Simulation summary

AgAl₃As₂Se₂ (space group P-4m2); DFT (r2SCAN); electron effective mass 0.18 m_e
SrHgZn₂F₈ (space group I-4); DFT (r2SCAN); electron effective mass 0.56 m_e
SrMgAmRuO6 (space group Pc); DFT (r2SCAN); electron effective mass 5.10 m_e
Cd₂ScPaO₆ (space group R3); DFT (r2SCAN); electron effective mass 0.54 m_e
CsPmSnS3 (space group P21/m); r2SCAN+rVV10; electron effective mass 0.53 m_e
NaTbSeS (space group R3m); DFT (r2SCAN); electron effective mass 0.53 m_e
LiSn2F5 (space group Cc); DFT (r2SCAN); electron effective mass 0.74 m_e
Zn₂Te₃O₈ (space group C2/c); DFT (r2SCAN); electron effective mass 1.60 m_e
PdTeSe3 (space group P-1); r2SCAN+rVV10; electron effective mass 0.34 m_e
BaInOsO6 (space group P312); DFT (r2SCAN); electron effective mass 3.70 m_e
C₇H₇Br₂N (space group P2₁/c); r2SCAN+rVV10; electron effective mass 1.60 m_e
EuRuO₄ (space group Pbcn); DFT (r2SCAN); electron effective mass 8.10 m_e
CaCrO(AsO₄) (space group C2/c); r2SCAN+U; electron effective mass 2.00 m_e
CrMoF₅ (space group P2₁/c); r2SCAN+U; electron effective mass 4.80 m_e
ScTaNbO₆ (space group P4₂nm); DFT (r2SCAN); electron effective mass 2.20 m_e
C₈H₆CaO₅ (space group P2₁/c); r2SCAN+rVV10; electron effective mass 10.00 m_e
Cs₂HfCl₄F₂ (space group C2/m); r2SCAN+rVV10; electron effective mass 2.60 m_e
V2O3 (space group P1); r2SCAN+U; electron effective mass 24.00 m_e
C₁₀H₉I₃N₂ (space group P-1); r2SCAN+rVV10; electron effective mass 0.42 m_e
RbFeInF₆ (space group C2); r2SCAN+U; electron effective mass 0.65 m_e
monoclinic Li₂V₂(PO₄)₃; r2SCAN+U; electron effective mass 18.00 m_e
LiBaCeSe₃ (space group Cmcm); r2SCAN+rVV10; electron effective mass 0.59 m_e
PbTa₃(PO₄)₆ (space group R3); DFT (r2SCAN); electron effective mass 6.40 m_e
Sr₃GeO₅ (space group P4/ncc); DFT (r2SCAN); electron effective mass 0.42 m_e